formula & space group & system & theory & result \\
\hline
monoclinic Mn2AlSi2 & C2/m, monoclinic & - & r2SCAN & volume 13.1 Å³/atom \\
tetragonal SrPtSn3 & I4mm, tetragonal & wavelength: 827, thickness: 10 & r2SCAN, from the optical spectrum & plasma energy of the free electrons 4.24 eV \\
CaLaN4 & C2 & - & r2SCAN & magnetic moment 0.00 μB/atom \\
spinel MgSc2Se4 & - & - & r2SCAN with the gap of HSE06, with independent particles & film's extinction coefficient k at 532 nm 0.03; film's refractive index n at 532 nm 2.91 \\
orthorhombic Zn2TaN3 & Cmc21, orthorhombic & temperature: 300 & Boltzmann equation in PET-MAD, on a structure that the potential relaxed and DFT didn't & mean lattice thermal conductivity at 300 K by the Boltzmann equation in a learned potential 28.82 W/(m K); lattice thermal conductivity in its best direction at 300 K by the Boltzmann equation in a learned potential 31.25 W/(m K); lattice thermal conductivity in its worst direction at 300 K by the Boltzmann equation in a learned potential 25.98 W/(m K); ratio of the best direction's lattice thermal conductivity to the worst's at 300 K by the Boltzmann equation in a learned potential 1.20; mean lattice thermal conductivity with one isotope of each element at 300 K by the Boltzmann equation in a learned potential 30.41 W/(m K); mean width of the phonons, as a share of their frequency, at 300 K by the Boltzmann equation in a learned potential 0.72 % \\
triclinic La10Bi8O27 & P1, triclinic & - & r2SCAN & shear modulus 29 GPa; Young's modulus 75 GPa \\
Sr2YNbO6 & P21/c & (10-1) surface & r2SCAN & surface energy 1.18 J/m2 \\
hexagonal LaPtIn & P-62m, hexagonal & - & r2SCAN & volume 24.0 Å³/atom \\
monoclinic Mg2ZnTe3 & Cc, monoclinic & temperature: 300 & HSE06 & lattice thermal conductivity in its best direction at 300 K by the Boltzmann equation in HSE06 11.42 W/(m K); mean lattice thermal conductivity with one isotope of each element at 300 K by the Boltzmann equation in HSE06 10.99 W/(m K); share of the heat-carrying phonons' scattering that is by four-phonon collisions at 300 K by the Boltzmann equation in HSE06 16.5 %; free path beyond which half of the heat is carried at 300 K by the Boltzmann equation in HSE06 268.4 nm; lattice thermal conductivity along a at 300 K by the Boltzmann equation in HSE06 11.06 W/(m K); lattice thermal conductivity along b at 300 K by the Boltzmann equation in HSE06 10.16 W/(m K) \\
ZnBeO2 & I-42d & (103) surface & r2SCAN+rVV10 & surface energy 1.83 J/m2 \\
(331)-oriented cubic V3Re surface & Fm-3m, cubic & - & r2SCAN & work function 4.38 eV \\
Ca3ZnO4 & P4/mmm & - & r2SCANh & formation energy -2.74 eV/atom \\